compound; method; P-C bond length to the leaving ligand in the reactant [Å]; total WMBO to the leaving ligand; relaxed force constant of the cleaved bond, before cleavage [N/m]; Bader fragment charge of the leaving ligand before dissociation [e]; unrelaxed electronic dissociation energy [kJ mol⁻¹]
gas-phase reaction P(vinyl)3 → P(vinyl)2 + vinyl; PBE0-D3(BJ); 1.812; 0.98; 297; -0.58; 353
gas-phase reaction PMe2(iBu) → PMe2 + iBu; PBE0-D3(BJ); 1.849; 0.96; 277; -0.49; 340
gas-phase reaction P(nPr)3 → P(nPr)2 + nPr; PBE0-D3(BJ); 1.852; 0.96; 271; -0.49; 342
gas-phase reaction PH2(iBu) → PH2 + iBu; PBE0-D3(BJ); 1.851; 1.00; 271; -0.45; 341
the gas-phase reaction PMeCl2 → PCl2 + Me; PBE0-D3(BJ); 1.824; 0.99; 291; -0.45; 332